Simulation summary

DFT-r2SCAN run on near-interface N_O plus H in an a-Al2O3/a-In3GaZn2O8 stack, 6.9 angstroms inside the In3GaZn2O8 (amorphous) from interface 1 (remark: one site in one model; includes a wider rearrangement of the stack; an unsure charge correction; its depth differs with its charge; not checked against measurements) finished: energy to release H to an interstitial site 5.3 Å into amorphous In3GaZn2O8, Fermi level at the VBM of amorphous In3GaZn2O8 = -0.25 eV, E_B, positive when bound, relative to interstitial H 5.3 Å deep in amorphous In3GaZn2O8, E_F at the centre of the amorphous In3GaZn2O8 gap = -0.25 eV